The etch step (*Ge)2GeBr2 → the surface without it + GeBr2(g) (GeBr2 leaving; once the site has reacted with 1 HBr) on Ge(111), with one Br on each top Ge atom (1.25 nm² cell) was studied in HSE06-D3(BJ)//r2SCAN+rVV10 (remark: includes the relief of any strain from the step before; includes the strain of a crowded layer; its k-points omit Γ, so the gap may be too wide), where its computed gap of the thin slab with its surface states (after the step, with any gaseous product gone) equals 0.51 eV, its highest occupied level of the slab (after the step, with any gaseous product gone, relative to vacuum) equals -6.13 eV and its lowest unoccupied level of the slab (after the step, with any gaseous product gone, relative to vacuum) equals -5.62 eV.
The etch step (*N)2(*NH)SiF + HCl(g) → (*N)(*NH)SiClF + *NH (HCl breaking the Si-N back bond (to *N)) on Si3N4 (amorphous, surface NH2: 4.3 nm⁻², surface NH: 4.3 nm⁻²) (Si center, neighbors before reaction F (1.61 Å), N (1.70 Å), N (1.78 Å) and N (1.82 Å), scission of the 1.78 Å bond, 1.16 nm² cell) was studied in HSE06-D3(BJ)//r2SCAN+rVV10 (remark: one patch of a glass that a learned potential made; one site of one small amorphous model; the surface is metastable, as it has a lower form), where its computed gap of the thin slab with its surface states (before the step) equals 4.58 eV, its highest occupied level of the slab (before the step, relative to vacuum) equals -5.38 eV and its lowest unoccupied level of the slab (before the step, relative to vacuum) equals -0.80 eV.